We ran r2SCAN on HSE06 geometries on the B interstitial (Bᵢ) in monoclinic HfO₂ (charge +2, spin 1/2, about C1 symmetry, nucleus: Hf with 7 O at 2.05 to 2.27 Å, 2.91 Å from the atom with the most spin) (remark: this charge is never the stable one; the isotropic part lacks core polarization) and found that its isotropic ¹⁷⁷Hf hyperfine coupling a is 17.4 MHz and its axial ¹⁷⁷Hf hyperfine coupling b (A∥ = a + 2b) is 5.44 MHz.
We ran RPBE + harmonic transition-state theory on rescaled rev-vdW-DF2 geometries and vibrations on inward H diffusion at Cu(111) (2.0 H atoms per nm², from the lowest-energy site up to 2.15 Å below the surface to the lowest-energy site 2.15–4.3 Å below it, without tunneling) and found that its log10 of the rate constant in s⁻¹ (200 °C) is 8.9, its log10 of the rate constant in s⁻¹ (300 °C) is 9.6 and its log10 of the rate constant in s⁻¹ (400 °C) is 10.1.
When the reaction O-H* + MoCp2H2 → O-MoH(C5H5)2* + H2 (MoCp2H2 = bis(cyclopentadienyl)dihydridomolybdenum) on a-SiO₂ (4.1 OH/nm²) (surface cell area 1.45 nm², p = 10 Pa) is calculated with transition-state theory on ωB97M-V//r2SCAN+rVV10 (remark: r2SCAN+rVV10 missed its lab check on sticking probabilities; a higher saddle may lie on the way; one patch of a glass that a learned potential made; the adsorbed and transition states count from slightly different forms of the surface; the reference surface relaxed to a lower form; the slab has a lower form; the surface rearranged as it relaxed), the log10 of the net rate per site in s⁻¹, ignoring competing reactions (150 °C) is -4.3, the log10 of the net rate per site in s⁻¹, ignoring competing reactions (250 °C) is -2.7, the log10 of the net rate per site in s⁻¹, ignoring competing reactions (350 °C) is -2.3 and the log10 of the net rate per site in s⁻¹, ignoring competing reactions (450 °C) is -2.0.
We ran PBEsol on HSE06 geometries on the N-Ge pair (Nᵢ–Ge_Si) in diamond cubic Si (charge 0, spin 1/2, about Cs symmetry, nucleus: Si with 1 N at 1.76 Å, 2 Si at 2.33 Å and 1 Ge at 2.49 Å, 3.0 Å from the atom with the most spin) (remark: the isotropic part lacks core polarization) and found that its isotropic ²⁹Si hyperfine coupling a is -56.8 MHz and its axial ²⁹Si hyperfine coupling b (A∥ = a + 2b) is -1.25 MHz.